Simulation summary

When hexagonal CaMg2Te3 (P63/mmc) is calculated with r2SCAN+rVV10, the energy above competing phases is 35 meV/atom and the cohesive energy is 3.51 eV/atom.
When NaLiMg4Al10Te20 (I-4) is calculated with HSE, the calculated band gap with spin-orbit coupling is 2.66 eV.
We ran r2SCAN+D4 on ζ-V2O5 and found that its bulk modulus is 58 GPa. In the lab, V2O5 (Pmmn) shows a bulk modulus of 50 GPa.
We ran r²SCAN on orthorhombic YSn2Ge (Cmcm) and found that its formation energy is -0.48 eV per atom.
When B2 ScPd is calculated with r²SCAN, the density is 7.03 g/cm³, the energy above competing phases is -66 meV/atom, the cohesive energy is 4.97 eV/atom and the states at Fermi level is 0.60 per eV per atom.
When MgCdSb4SiBr8 (Cm) is calculated with r2SCAN+rVV10, the bulk modulus is 15 GPa.
When monoclinic MgZn5O6 (C2) is calculated with the study of doping limits (r2SCAN, against HSE06's band edges), the p-type doping limit above the valence-band top is 0.15 eV and the n-type doping limit below the conduction-band bottom is -1.75 eV.
When the (100) surface of Na3Li(C2O4)2 (P1) is calculated with r²SCAN, the surface energy is 0.33 J/m².
When Ba8Ga3 (P-1) is calculated with GGA-PBEsol, the shear modulus is 6 GPa and the Young's modulus is 16 GPa.
We ran r2SCAN+rVV10 on the (001) surface of LiZn8GaSe2S8 (P2/m) and found that its semilocal ionisation energy is 6.38 eV and its semilocal electron affinity is 4.40 eV.
We ran HSE on triclinic Hg3As4O12I2 (P-1) and found that its calculated least direct gap is 2.02 eV and its calculated band gap with spin-orbit coupling is 1.76 eV.
When the sodium interstitial in pyrope (Mg3Al2Si3O12) is calculated with the study of a defect (r2SCAN, against HSE06's band edges), the defect's formation energy in mid-gap, under the growth that favours it is 3.02 eV and the mid-gap cost of interstitial Na from its element is 1.71 eV.
We ran r2SCAN+rVV10 on the (001) surface of Sc5Te4Se4 (P2/m) and found that its surface energy is 0.14 J/m².
When monoclinic Zn6Ni23FeO30 (Cm) is calculated with r2SCANh, the band gap by r2SCANh is 1.71 eV.
When monoclinic Y4PtTe5 (C2/m) is calculated with r2SCAN+rVV10, the bulk modulus is 38 GPa.
When tetragonal CuHg2AlTe4 (I-4) is calculated with HSE, the calculated band gap is 1.02 eV.
When a neutral nitrogen vacancy defect in hexagonal Na6WN4 (P63mc) is calculated with r²SCAN, the change of the net moment by a vacancy is 1 μB.
When the (010) surface plane of monoclinic AgSc31Se32S16 (C2/m) is calculated with r²SCAN, the surface energy is 0.48 J/m².
We ran r2SCAN+U on a neutral nickel vacancy defect in rhombohedral MgNi2O3 (R3m) (Ni-rich) and found that its formation energy is 3.41 eV.
When trigonal Ba8Nb7O24 (P3m1) is calculated with r²SCAN (remark: the magnetic order is undecided), the largest atomic moment is 0.10 μB, the magnetisation is 0.01 T and the size of the spin polarisation at Fermi level is 16 %.
When BaSrAl2Ge2N6 (Pc) is calculated with DD-RSH-CAM, the calculated band gap by DD-RSH-CAM is 4.68 eV.
When hexagonal RuBe2 (P-62m) is calculated with HSE, the calculated band gap is 0.00 eV. Measurements on RuBe2 (phase not stated) find a band gap of 0 eV (a metal, no gap).
We ran r²SCAN on the (0001) surface plane of rhombohedral Ca8Sn2Te9 (R-3m) and found that its surface energy is 0.12 J/m².
When Ba2CeTcO6 (Fm-3m) is calculated with r2SCAN+U, the formation energy is -3.01 eV per atom.
We ran r²SCAN on hexagonal Hf2Nb2C3As (P63/mmc) and found that its magnetic moment is 0.00 μB per atom.
We ran r²SCAN on the (0001) surface of Li2Hf3Te7 (R3) and found that its surface energy is 0.14 J/m².
We ran r²SCAN on Ba18Y11BiMo6O54 (P-1) and found that its volume is 15.5 Å³ per atom.
When rhombohedral CaY3ZnInSe8 (R3m) is calculated with r2SCAN+rVV10, the density is 4.82 g/cm³, the energy above competing phases is 61 meV/atom and the cohesive energy is 4.63 eV/atom.
When the (21-30) surface of ZnSi2CN2 (P63mc) is calculated with r2SCAN+rVV10, the surface energy is 2.66 J/m².
We ran r²SCAN on monoclinic Cu2HfSi2S6 (C2) and found that its formation energy is -0.84 eV per atom.
We ran r²SCAN on monoclinic ZnBeSnGeN4 (Pc) and found that its density is 5.97 g/cm³, its energy above competing phases is 26 meV/atom and its cohesive energy is 4.32 eV/atom.
We ran r²SCAN on rhombohedral CaPb2MgO6 (R3) and found that its formation energy is -1.85 eV per atom.